Q: What does DFT-r2SCAN give for HfZn3AlGa2 (C2/m)?
A: The B_0 is 88 GPa.

Q: What does DFT-PBEsol give for a thin film exposing the (100) face of Ti2ZnAl3 (ca. 8 Å thick, in the ordered crystal's own setting, outermost Al sites occupied by In)?
A: The DOS near E_F (about ±0.2 eV) is 0.670 states/eV per atom.

Task: estimate the PET-OMat-S (machine-learned potential) result for Y3Ga2SnGe (Cm).
Answer: cell volume per atom 23.6 Å³/atom

Task: estimate the DFT (LDA) result for the point defect B_{C} in Mg2Rh6C (Fm-3m) (1 out of 4).
Answer: DOS near E_F (about ±0.4 eV) 0.790 states/eV per atom

Q: What does r²SCAN+rVV10 give for a (100)-oriented Tl3ClBr2 surface (Immm) (thickness t = 11.5 Å)?
A: The specific surface energy is 0.27 J/m^2.

Task: estimate the DFT-PBEsol result for PbGeSi7C (Pm).
Answer: formation enthalpy 0.30 eV per atom

Q: What does TASK give for a (100)-oriented MgZn2S2Te surface (Imm2) (thickness t = 4.0 Å)?
A: The electron affinity is 2.09 eV.

Q: What does HISS give for a (010)-oriented Ti2V3Si4 surface (P2_1/c) (thickness t = 12.8 Å)?
A: The calculated electronic band gap is 0.00 eV.

Task: estimate the DFT-HSE06 result for Y2Pd3RhGe4 (C222).
Answer: DOS near E_F (about ±0.4 eV) 0.376 states/eV per atom

Task: estimate the DFT (LDA) result for the point defect Ba_{K} (site 1 of 2) in K2ScTlCl6 (R3) (1 out of 8) (remark: doubtful: it includes the strain energy of another functional's geometry).
Answer: substitution energy E_sub -0.30 eV

Q: What does r²SCAN+SOC give for a (110)-oriented HfIrCuAl surface (F-43m) (thickness t = 6.6 Å)?
A: The workfunction is 4.20 eV.

Task: estimate the MACE-MPA-0 (machine-learned potential) result for ZnHg3S2Se2 (C2).
Answer: B_0 47 GPa

Q: What does optB88-vdW give for the neutral point defect V_{Al} in Ti2AlC (R3m) (64-atom simulation cell)?
A: The DOS near E_F (about ±0.4 eV) is 0.511 states/eV per atom.

Q: What does DFT-r2SCAN give for the neutral point defect Ni_{In} (next to 6 In, 2 Ni and 6 Rh) in Rh5NiIn6 (P2/m) (24-atom simulation cell)?
A: The DOS near E_F (about ±0.4 eV) is 0.492 states/eV per atom.

Task: estimate the DFT-r2SCAN result for Pt2NiCu4 (C2/m).
Answer: DOS near E_F (about ±0.4 eV) 0.604 states/eV per atom

Q: What does DFT-HSE06 give for a (10-10)-oriented MnHfSb2 surface (P-3m1) (thickness t = 3.4 Å) (remark: doubtful: it includes the strain energy of another functional's geometry)?
A: The specific surface energy is 0.95 J/m^2.

Task: estimate the DFT (LDA) result for the point defect Ta_{Nb} (site 2 of 6) in Nb6WCN6 (P3m1) (5.56% Ta-doped).
Answer: DOS near E_F (about ±0.4 eV) 0.169 states/eV per atom

Task: estimate the r²SCAN+D3(BJ)-ATM result for a (100)-oriented Zr2PdH2 surface (I4/mmm) (thickness t = 9.5 Å).
Answer: workfunction 3.73 eV

Task: estimate the DFT-r2SCAN result for a (101)-oriented NbSiSb surface (P4/nmm) (thickness t = 9.9 Å).
Answer: DOS near E_F (about ±0.2 eV) 0.660 states/eV per atom

Task: estimate the DFT (LDA) result for the point defect Cd_{In} in Mg8Ag2In (Imm2) (1 out of 4) (remark: doubtful: it includes the strain energy of another functional's geometry).
Answer: substitution energy E_sub -0.13 eV

Task: estimate the rVV10 result for the neutral point defect V_{O} (site 1 of 4) in MgSn2ZnO4 (Pm) (32-atom supercell, referenced to the pure elements).
Answer: ΔE_f 4.26 eV

Q: What does HISS+SOC give for the (100) surface of Lu2Ni2In (P4/mbm) (10.8 Å film)?
A: The calculated electronic band gap is 0.00 eV.

Task: estimate the r²SCAN+SOC result for the neutral point defect V_{Ag} in Au7Ag2 (P-31m) (27-atom simulation cell) (remark: doubtful).
Answer: DOS near E_F (about ±0.4 eV) 0.337 states/eV per atom

Q: What does rev-vdW-DF2 give for WMo3Cu2Al10 (Cmmm)?
A: The DOS near E_F (about ±0.4 eV) is 0.192 states/eV per atom.